Relaxed structures from a DFT study of amorphous Ni48Al12O40; melt-quenched, begun with parallel moments

They can include metastable forms, forms that only their symmetry keeps from distorting, and reference structures, such as a clean host or a free molecule. Many lattices were held, and may come from another functional. Learned potentials proposed many of the starting structures, and made any amorphous part.

A cell of the glass (17 Al, 67 Ni and 56 O atoms, net moment 39 μB), relaxed in PBEsol with its volume free:
140
Lattice="11.344 0 0 0 11.344 0 0 0 11.344" pbc="T T T"
Ni 4.865 8.495 0.189
Ni 6.963 5.775 0.359
Ni 0.653 6.344 0.447
Ni 3.989 1.047 0.528
O 6.555 2.43 0.52
O 10.445 7.558 0.484
O 10.498 2.268 0.564
O 9.259 4.851 0.719
Ni 7.869 3.643 0.792
O 8.624 0.716 0.871
Ni 1.049 9.777 0.949
Ni 3.978 3.412 1
Ni 3.288 7.074 1.032
Ni 6.949 8.946 1.139
Ni 6.649 0.744 1.282
Ni 10.989 4.301 1.291
Ni 2.432 5.041 1.462
Ni 9.029 6.534 1.471
Ni 10.353 0.76 1.644
Ni 10.214 9.105 1.567
O 0.88 1.043 1.665
Ni 4.709 10.439 1.775
Ni 1.948 2.535 2.005
Ni 2.427 0.022 2.14
Ni 4.955 5.252 2.08
O 6.546 6.121 2.102
O 8.515 8.222 2.109
Ni 5.955 2.958 2.165
O 6.543 10.462 2.19
Ni 2.974 8.929 2.409
Ni 5.149 7.815 2.542
O 0.89 8.795 2.475
Ni 1.316 6.962 2.6
O 10.252 10.565 2.801
Ni 4.148 1.534 2.872
Ni 7.529 4.832 2.924
O 10.623 4.449 3.083
Ni 1.162 4.458 3.27
Ni 3.43 3.893 3.375
Ni 3.383 6.35 3.403
Ni 10.513 6.236 3.579
O 8.378 3.307 3.786
Al 8.334 7.988 3.925
O 6.363 8.376 3.903
O 1.611 10.956 3.879
O 7.575 0.579 3.976
O 5.597 2.379 3.981
Al 0.18 9.621 3.983
Al 6.643 10.276 4.013
Ni 1.977 1.488 4.231
O 10.281 7.99 4.183
Al 9.191 11.188 4.152
Al 10.155 3.166 4.332
O 8.339 6.168 4.257
Ni 3.429 10.79 4.265
Ni 5.588 4.245 4.415
O 0.722 3.069 4.544
O 8.234 9.664 4.598
O 10.023 1.405 4.72
Al 7.307 2.146 4.768
Ni 1.472 6.103 4.848
Ni 2.811 8.169 4.824
O 5.181 10.767 4.972
Ni 5.09 7.647 5.109
Ni 4.213 2.398 5.247
O 5.522 5.848 5.266
O 1.108 8.749 5.334
O 10.431 10.457 5.347
Al 8.213 4.926 5.579
Ni 3.815 5.445 5.693
O 6.933 3.658 5.797
O 9.797 4.162 5.786
Ni 11.124 7.385 5.823
O 2.129 4.9 6.111
Al 10.954 0.659 6.178
O 1.237 1.287 6.212
Al 1.486 3.135 6.175
Ni 4.263 9.654 6.172
O 7.135 1.301 6.486
Ni 5.276 0.573 6.573
O 3.164 2.599 6.698
Ni 10.981 5.232 6.685
Ni 1.885 9.535 6.784
Al 9.845 9.727 6.933
O 7.811 5.81 7.045
O 9.615 8.042 6.972
Ni 5.855 6.033 7.132
Ni 3.583 7.586 7.056
Ni 2.888 0.838 7.182
O 0.507 6.643 7.314
O 9.885 1.51 7.364
Ni 6.201 2.757 7.398
O 11.318 10.53 7.53
O 0.481 3.603 7.595
Ni 4.256 3.833 7.586
Ni 5.646 8.432 7.748
O 8.462 10.528 7.697
Al 8.261 0.946 7.819
Ni 2.038 5.007 7.987
Al 8.689 6.955 7.979
O 2.44 10.642 8.139
Al 10.853 2.452 8.537
Ni 1.688 7.439 8.451
Ni 4.194 10.317 8.511
Ni 4.132 5.915 8.632
O 7.388 8.007 8.592
Ni 4.624 1.452 8.728
O 6.016 10.191 8.721
Ni 6.118 4.579 9.11
Al 0.831 10.686 9.102
Al 7.753 9.669 9.152
O 0.348 1.123 9.349
O 9.784 6.519 9.349
O 7.861 1.317 9.506
O 9.679 3.277 9.535
Ni 3.822 8.052 9.478
O 0.641 8.779 9.462
O 2.343 4.312 9.603
Ni 6.045 6.959 9.587
Ni 6.356 2.397 9.909
Ni 4.163 3.501 9.874
O 9.435 9.393 9.853
O 7.642 5.154 10.047
O 4.104 0.243 10.128
Al 10.48 8.016 10.104
Al 9.507 4.918 10.212
Ni 2.499 5.983 10.336
Ni 5.709 10.871 10.593
Ni 9.102 1.921 10.779
Ni 1.919 8.178 10.826
O 1.396 10.86 10.847
O 0.044 4.761 10.888
O 7.328 10.094 10.899
O 3.059 2.494 11.039
Ni 4.649 5.569 11.039
Ni 1.502 3.567 11.062
Ni 0.558 1.171 11.205
Ni 3.202 10.167 11.22
Ni 9.094 10.63 11.246
O 6.518 7.575 11.307

A cell of the glass (17 Al, 67 Ni and 56 O atoms, net moment 31.7 μB), relaxed in PBEsol with its volume free:
140
Lattice="11.599 0 0 0 11.599 0 0 0 11.599" pbc="T T T"
Ni 0.275 4.753 0.054
O 2.227 2.477 0.204
O 6.297 7.251 0.231
Ni 5.236 3.476 0.293
O 0.853 7.676 0.32
O 3.413 7.573 0.421
Ni 6.302 1.243 0.617
Ni 0.521 2.168 0.701
Ni 7.35 5.814 0.706
Ni 8.51 8.51 0.824
Ni 7.734 10.742 0.753
Ni 8.853 1.363 0.944
O 1.795 5.057 0.946
O 5.188 9.82 0.936
Ni 0.292 9.27 1.006
Al 4.976 8.067 1.091
O 8.135 4.227 1.205
O 5.048 5.168 1.222
O 10.473 5.543 1.163
Al 2.056 6.749 1.263
O 0.122 11.061 1.286
O 10.402 2.358 1.416
Ni 9.913 10.79 1.368
Ni 3.48 2.45 1.616
Al 9.825 3.987 1.7
Ni 7.028 2.93 1.979
Ni 9.349 6.679 2.233
O 1.513 1.796 2.439
O 7.154 10.587 2.466
O 8.239 8.11 2.607
Al 0.674 0.268 2.747
O 4.779 8.316 2.825
O 0.134 8.824 2.835
Al 5.439 10.072 2.818
Ni 5.307 1.624 2.949
Al 4.668 4.587 2.885
Ni 7.769 0.625 2.978
O 2.226 7.016 2.967
Ni 9.923 8.86 2.955
O 4.453 11.562 3.033
O 3.173 3.723 3.112
O 5.891 3.327 3.411
O 9.859 4.015 3.493
O 10.992 0.908 3.75
O 1.727 10.824 3.693
Ni 0.475 7.34 3.817
Al 1.934 2.773 3.895
Al 3.654 7.435 3.895
Ni 9.845 11.067 3.947
Ni 8.515 5.268 3.99
O 8.426 1.927 4.122
O 4.634 5.898 4.132
Ni 7.474 7.431 4.125
Al 3.179 0.025 4.239
Al 10.302 2.426 4.258
Ni 11.08 5.126 4.45
Ni 7.889 9.943 4.359
Ni 0.349 9.725 4.511
O 5.983 9.754 4.546
O 0.406 3.371 4.594
Ni 9.788 7.224 4.686
Ni 7.181 3.143 4.878
O 2.683 1.574 4.963
O 0.67 6.21 5.26
Ni 7.741 0.728 5.378
O 3.286 8.179 5.374
Ni 9.928 9.485 5.623
Al 5.395 5.778 5.732
O 6.82 6.864 5.758
O 3.791 10.974 5.768
O 10.257 2.12 6.039
O 6.112 4.136 5.996
Al 5.408 10.327 6.078
Ni 8.454 5.947 6.226
Ni 11.545 7.732 6.17
Ni 10.352 0.201 6.311
Ni 8.062 8.329 6.387
Ni 2.491 0.507 6.608
Ni 0.248 3.044 6.579
O 6.718 11.402 6.643
Ni 8.546 2.582 6.707
O 9.963 5.18 6.752
Ni 0.902 5.514 6.925
Al 3.115 8.931 6.903
Ni 0.327 9.969 6.919
O 4.326 5.572 7.111
Ni 8.423 10.681 7.099
O 5.05 1.94 7.324
Ni 4.76 3.694 7.33
O 1.359 1.734 7.389
O 4.866 9.209 7.363
Ni 7.161 4.558 7.497
O 2.121 10.416 7.543
Ni 6.743 1.324 7.8
Ni 2.148 3.319 7.939
Ni 10.01 8.675 7.854
Ni 10.03 3.805 7.964
Ni 10.507 6.369 8.065
O 2.566 7.742 8.12
O 7.439 8.297 8.184
Ni 9.22 1.06 8.337
O 1.981 5.097 8.315
Ni 3.805 1.516 8.478
Al 3.486 6.259 8.548
Ni 0.656 8.021 8.462
Ni 10.484 10.811 8.547
Al 5.726 8.487 8.73
Ni 0.566 1.424 9.033
Ni 7.914 2.914 8.983
O 7.64 5.55 8.981
Ni 0.458 4.672 9.238
Ni 8.504 7.175 9.335
Ni 8.082 9.741 9.27
Al 2.136 10.662 9.328
O 4.936 7.069 9.351
O 2.436 0.79 9.586
Ni 4.16 3.62 9.594
Ni 9.112 4.905 9.84
Ni 6.361 4.479 9.853
O 0.951 9.427 9.912
O 6.16 9.73 9.864
Ni 5.855 2.028 9.953
Ni 9.979 2.511 10.08
O 3.576 5.302 10.181
Ni 7.922 0.977 10.296
Ni 10.791 9.051 10.286
O 3.403 9.86 10.269
O 10.713 4.222 10.387
Ni 10.125 0.119 10.742
O 11.408 1.47 10.692
O 9.203 8.247 10.744
O 8.482 10.868 10.679
O 5.08 0.559 10.929
Al 4.959 10.405 10.904
Ni 3.555 1.576 11.048
Ni 4.996 6.141 11.019
Ni 2.185 8.64 11.061
Ni 2.594 4.106 11.159
Ni 7.734 3.157 11.301
Ni 9.778 6.685 11.462

A cell of the glass (17 Al, 67 Ni and 56 O atoms, net moment 35.7 μB), relaxed in PBEsol with its volume free:
140
Lattice="11.5142 0 0 0 11.5142 0 0 0 11.5142" pbc="T T T"
Ni 0.603 0.529 0.104
O 1.175 2.226 0.05
Ni 10.973 2.892 0.123
Ni 3.942 3.77 0.141
Ni 9.376 0.831 0.175
Ni 11.187 5.645 0.212
Al 4.456 7.165 0.242
O 8.589 6.963 0.424
O 11.406 10.287 0.428
O 4.048 1.976 0.546
O 9.346 3.663 0.556
Ni 1.452 7.199 0.624
Ni 1.407 4.225 0.966
Al 7.21 8.14 1.136
O 5.583 4.067 1.221
O 5.91 6.883 1.193
O 3.166 7.714 1.336
Ni 2.419 2.095 1.501
O 3.827 10.657 1.537
Ni 8.127 2.8 1.613
Ni 3.06 5.681 1.608
Ni 5.465 2.117 1.768
Ni 8.033 10.747 1.827
O 9.63 0.191 1.941
Ni 5.631 11.297 1.869
O 10.7 5.701 1.952
O 6.44 9.611 1.974
Al 6.193 5.406 2.216
Al 11.059 10.6 2.167
Al 9.12 6.525 2.255
Ni 10.938 3.818 2.539
O 7.926 5.209 2.502
Ni 3.464 9.091 2.516
Ni 2.43 11.291 2.468
O 1.221 3.122 2.597
Ni 0.823 5.894 2.75
O 8.129 7.964 2.658
O 6.891 2.239 2.903
O 3.135 1.49 3.139
O 10.589 9.243 3.079
Ni 9.506 1.693 3.175
O 0.706 11.484 3.178
O 2.536 5.754 3.348
Ni 7.29 0.583 3.611
Ni 8.779 3.993 3.715
O 5.489 5.452 3.81
O 7.997 10.386 3.782
Ni 4.75 0.884 3.855
Al 9.129 8.826 3.899
Al 2.254 2.791 4.039
O 9.771 6.927 4.032
O 4.572 8.98 4.004
Ni 6.313 9.618 3.952
Al 3.864 5.328 4.447
Ni 11.496 7.136 4.565
Ni 3.516 10.326 4.624
O 10.289 1.169 4.829
Ni 6.973 2.637 4.781
Ni 10.663 3.074 4.813
Al 0.49 0.436 4.877
O 3.529 3.655 4.85
Ni 3.27 8.035 4.878
O 1.032 2.2 5.143
Ni 7.054 5.127 5.121
Ni 9.565 5.654 5.417
O 1.57 7.53 5.438
O 2.229 11.317 5.46
Ni 4.839 2.521 5.644
Ni 6.018 0.176 5.72
O 9.097 9.034 5.74
Ni 0.768 9.141 5.735
O 6.485 9.608 5.833
O 3.755 6.338 5.915
O 6.648 6.877 5.989
O 11.324 10.641 6.008
Ni 8.673 3.584 6.052
Ni 3.723 0.623 6.278
Ni 10.467 8.105 6.638
Al 7.662 8.219 6.615
Ni 9.567 10.774 6.597
Ni 10.009 1.637 6.702
O 1.002 4.891 6.663
O 9.122 6.891 6.829
Ni 4.919 9.9 6.822
Ni 7.61 1.497 6.88
Al 5.216 6.529 6.925
Ni 0.969 2.045 7.012
Ni 6.51 3.653 7.003
Ni 10.856 4.087 6.97
Al 1.643 6.517 6.971
Ni 2.42 10.343 7
O 8.124 11.308 7.525
Ni 5.276 1.535 7.73
O 0.245 7.409 7.729
Ni 0.267 11.462 7.666
Ni 9.029 5.373 7.817
O 4.978 8.083 7.851
O 5.621 5.111 7.951
Ni 3.028 1.754 8.336
Ni 8.927 3.084 8.271
Ni 1.338 4.058 8.253
O 2.649 6.612 8.431
O 7.673 8.439 8.43
Ni 6.465 11.127 8.367
O 1.048 1.304 8.642
O 2.86 9.657 8.673
Ni 4.116 11.209 8.73
O 3.001 3.612 8.797
Ni 4.871 3.66 8.942
Al 3.507 8.014 8.925
Ni 8.793 0.78 9.009
Ni 10.897 2.044 9.083
O 0.151 10.186 9.145
Ni 6.865 2.242 9.201
Ni 7.113 4.637 9.159
Ni 6.076 8.513 9.342
Ni 10.652 4.307 9.462
O 8.343 6.036 9.467
Al 0.127 7.51 9.462
O 0.179 5.796 9.981
Al 1.672 9.939 9.978
Al 8.44 7.714 10.052
O 10.127 8.262 10.061
Ni 4.71 1.704 10.2
Ni 2.154 3.006 10.253
O 9.093 10.92 10.318
O 1.445 8.237 10.449
O 4.529 8.176 10.356
Al 10.517 9.955 10.442
Ni 8.728 2.778 10.537
Ni 1.992 5.497 10.5
Ni 7.354 10.691 10.82
O 7.162 8.745 10.866
Ni 8.825 5.104 11.007
O 2.197 11.247 10.951
Ni 6.411 3.564 11.131
Ni 3.985 11.191 11.202
O 3.693 5.588 11.321
Ni 6.886 1.294 11.437
O 5.772 11.299 11.438
